Simulation summary

OFR2 gives a neutral carbon vacancy (site 5 of 5) in orthorhombic C7GeSi8 (Pmm2, No. 25) (64-atom cell, from the pure elements) (remark: doubtful: it includes the strain energy of another functional's geometry) an E_f of 3.84 eV.

PBEsol predicts that the (10-10) face of hexagonal Al3Ga2Mg3Pd (P-62m, No. 189) (11.9 Å film) has a surface energy of 1.06 J/m2.

LDA gives the (11-20) face of hexagonal Br3CsNi (P63/mmc, No. 194) (11.1 Å film) a net spin moment of 0.40 μB per atom.

optB88-vdW gives a neutral gallium-on-antimony antisite (site 2 of 7) in rhombohedral Al6GaSb7 (R3m, No. 160) (42-atom cell, from the pure elements) (remark: doubtful: it includes the strain energy of another functional's geometry) an E_f of 1.64 eV.